First-principles data

HSE predicts that Co substituting for Cu in MgCu2SiSe4 in Pmn21 (1 in 8) has a lattice constant a of 7.975 Å, a lattice constant b of 6.842 Å, a lattice constant c of 6.551 Å, a mean distance from the doped site to its 4 nearest neighbours of 2.455 Å and a change in volume per atom of 0.178 %. vdW-DF-C09 gives the (110) HfZn₈ surface in I4/mmm, #139 (11.7 Å thick film) a work function of 3.78 eV. BEEF-vdW predicts that the (110) RuPt surface in P4/nmm, #129 (3.8 Å thick film) (remark: doubtful: it includes the strain energy of another functional's geometry) has a surface energy of 2.37 J/m². BEEF-vdW gives the (100) ZrWCoSi₂ surface in I4̄m2, #119 (7.5 Å thick film) a density of states within about 0.2 eV of the Fermi level of 0.763 states/eV per atom, a spin polarisation near the Fermi level of -2.04 % and a largest spin moment on one atom of 0.281 μB.